DFT results

1. low-density SiO2 glass, one CH4 molecule, bottleneck of one cell, ring = 8 Si + 8 O, d(bottleneck center–nearest atom) = 2.62 Å in the unperturbed host, guest–host d_min = 2.31 Å for H···O: PBE0-D3(BJ) on r²SCAN+rVV10 geometries (remark: not checked against measurements; the glass is a bond-switching model) activation energy for permeation, from the gas phase to the top of the easiest path through the glass 0.09 eV, diffusion barrier (highest point on the lowest-barrier path through the glass, relative to the lowest-energy site) 0.45 eV
2. organosilicate glass (SiCOH) with CH2 as a quarter of its bridges (modelled as Si32C16O48H32), one CH4 molecule: r²SCAN on r²SCAN+rVV10 geometries (remark: not checked against measurements; the glass is a bond-switching model; in some cells one of the path's saddles is unconfirmed, so the barrier may be too low) permeation energy barrier ΔE_perm (top of the easiest pathway through the glass, with the free gas as zero), median value for 5 cells 1.10 eV, migration barrier from the lowest-energy site to the highest saddle point on the most favorable path through the glass, median across 5 simulation cells 1.15 eV
3. OSG (SiCOH) with two methyl groups per three Si atoms (modeled as Si27C18O45H54), one Ar atom: r²SCAN on r²SCAN+rVV10 geometries (remark: not checked against measurements; the glass is a bond-switching model; in some cells what the saddle joins is unconfirmed, or the top is approximate, as no saddle converged) permeation energy barrier ΔE_perm (top of the easiest pathway through the glass, with the free gas as zero), median value for 5 cells 0.34 eV, migration barrier from the lowest-energy site to the highest saddle point on the most favorable path through the glass, median across 5 simulation cells 0.36 eV
4. OSG (SiCOH) with one methyl group per Si atom (modeled as Si22C22O33H66), one CH4 molecule: rev-vdW-DF2 on r²SCAN+rVV10 geometries (remark: not checked against measurements; the glass is a bond-switching model; in some cells what the saddle joins is unconfirmed, or the top is approximate, as no saddle converged, or the gas only turns or shifts at the saddle, or a lower path may be missing, or one of the path's saddles is unconfirmed, so the barrier may be too low) permeation energy barrier ΔE_perm (top of the easiest pathway through the glass, with the free gas as zero), median value for 5 cells 0.36 eV, migration barrier from the lowest-energy site to the highest saddle point on the most favorable path through the glass, median across 5 simulation cells 0.61 eV